Computed values

Task: estimate the optB88-vdW result for ordered GeS0.75Se1.25 (space group C2) (+1% biaxial strain in the (001) plane).
Answer: volume 27 Å³ per atom